With detailed balance with unit sticking on rev-vdW-DF2, we obtain for EtCpH adsorbed on Si-terminated NiSi2(111) (EtCpH: 1-ethylcyclopentadiene) (remark: this method missed its lab check on binding energies) a log10 k$_{des}$ (s⁻¹) at 200 °C of 4.0, a log10 k$_{des}$ (s⁻¹) at 300 °C of 6.6 and a log10 k$_{des}$ (s⁻¹) at 400 °C of 8.3.
Calculations on an additional H atom in a-Mo$_{2}$C (not ZPE-corrected, mean across cells) with r2SCAN (remark: not checked against measurements; for H in metallic glasses such barriers are mostly above the measured ones; a learned potential made the glass) yield a permeation activation energy E$_{P}$ per atom with respect to H$_{2}$ gas of 0.64 eV and an activation energy of the diffusion coefficient of 0.79 eV.